DFT results

polar orthorhombic ZrO2 (space group 29) with cation-site Er at 6.25% and compensating O vacancies on 1.56% of the O sublattice, Zr30Er2O63 SQS supercell, one configuration, matched to the polar phase's (111) plane at -2% biaxial strain, own lowest-energy orientation / r2SCAN+rVV10 / effective number of nearest neighbors of Er 6.4 / d_mean(Er), bond length 2.235 Å / effective number of nearest neighbors of Zr 6.7 / d_mean(Zr), bond length 2.131 Å / effective number of nearest neighbors of O 3.4 / d_mean(O), bond length 2.134 Å